clean surface of InGaZnO₄ in the amorphous phase, O atom (bonded to C and Si; O-C 1.42 Å, O-Si 1.64 Å) of intact adsorbed Si(OEt)4, coverage 0.86 × 10¹⁴ cm⁻² by PBEsol ΔSCF on r²SCAN+rVV10 geometries (remark: not checked against measurements; one small patch, and a learned potential made the glass; at best metastable, as a reacted form is lower) => O 1s core-electron binding energy shift (ΔCEBE) relative to O bonded to C and Si in the free TEOS molecule -0.03 eV